Simulation summary

SrIn2P2 (space group R-3m), Cd substituting for In, 1 in 14 by r2SCAN+D3(BJ)-ATM (remark: doubtful) → substitutional energy 0.58 eV
UCrC2 (space group No. 62), B_C (6-fold site), 1-in-16 replacement by SOGGA (remark: doubtful: it includes the strain energy of another functional's geometry) → substitutional energy 0.79 eV
Ca2SnO4 (space group No. 55), Mo_Ca, 1-in-8 replacement by r2SCAN meta-GGA → substitutional energy 6.21 eV
BaTiO3 (space group No. 20), Hf_Ba (site 1 of 2), 1-in-6 replacement by HSE06 hybrid DFT (remark: doubtful: the cell isn't fully relaxed) → substitutional energy 2.09 eV
Ag2GeS3 (space group No. 36), Se_S (next to 1 Ge), 1-in-24 replacement by DFT (PBEsol) → substitutional energy 0.22 eV
MnPd5As (space group No. 123), Si_As, 1-in-4 replacement by MACE-MPA-0 (machine-learned potential) → substitutional energy -0.74 eV
YInO3 (space group P63cm), Ni substituting for In, 1 in 6 by DFT (PBEsol) (remark: doubtful) → substitutional energy 2.90 eV
ordered Sn0.4Si0.6 (space group No. 8), Sb_Sn (site 1 of 4), 1-in-12 replacement by HSE06 hybrid DFT (remark: doubtful: it includes the strain energy of another functional's geometry) → substitutional energy 0.77 eV
rhombohedral BaBiO3 (space group No. 148), Se_O, 1-in-18 replacement by SevenNet-l3i5 (machine-learned potential) → substitutional energy 2.73 eV
tetragonal zircon BiVO4, Mg_Bi, 1-in-6 replacement by DFT (PBEsol) → substitutional energy -0.37 eV
BaNi2Ge (space group No. 194), As_Ge, 1-in-8 replacement by r2SCAN meta-GGA → substitutional energy -0.49 eV
Zr6CoIn2 (space group No. 189), Hf_Zr (13-fold site), 1-in-18 replacement by r2SCAN meta-GGA → substitutional energy 0.18 eV
MoVSe2Te2 (space group P3m1), Sc substituting for V, 1 in 4 by r2SCAN+rVV10 → substitutional energy -1.00 eV
GeSi5 (space group No. 38), C_Ge, 1-in-12 replacement by HSE06 hybrid DFT (remark: doubtful: it includes the strain energy of another functional's geometry) → substitutional energy 1.55 eV
CoAl6Si2 (space group No. 157), Ni_Si, 1-in-12 replacement by r2SCAN meta-GGA (remark: doubtful) → substitutional energy -1.32 eV
Zr5Te6 (space group No. 164), Y_Zr (site 1 of 4), 1-in-15 replacement by DFT (PBEsol) → substitutional energy -0.48 eV